Calculations on a Clᵢ center in Suzuki phase CdNa₆Cl₈ (in the growth that favours it most) with r²SCAN with HSE06 band edges yield a midgap formation energy of 2.21 eV.
With r²SCAN with HSE06 band edges, we obtain for a V_Cu center in kiddcreekite (WSnCu₆S₈) (in the growth that favours it most) (remark: further charges may be stable) a midgap formation energy of 0.44 eV.
With r²SCAN with HSE06 band edges, we obtain for a V_Ge center in Y₄GeO₈ (Pnma, no. 62) (in the growth that favours it most) a midgap formation energy of 2.30 eV.
Calculations on a Kᵢ center in alpha-Ge (in the growth that favours it most) with r²SCAN with HSE06 band edges yield a midgap formation energy of 3.99 eV.